Calculated properties

a free-standing (-111) film of 6 cation layers cut from monoclinic (P21/c) ZrO2 (bare, doped with 1 Sn for Zr per 44 Å² cell, dopants in the second cation layer) was studied in PBEsol on r2SCAN+rVV10 geometries (remark: not checked against measurements), where its solution energy (taking up rutile SnO2 and giving off monoclinic ZrO2) equals 0.440 eV per Sn and its change on doping in the vacuum-level step (face near the dopants minus far face) equals -0.01 eV.